Computed values

Ga2CO (P3m1), (11-20) surface, 5.0 Å film | PW91 (remark: doubtful: it includes the strain energy of another functional's geometry) | surface energy per unit area 1.29 J m-2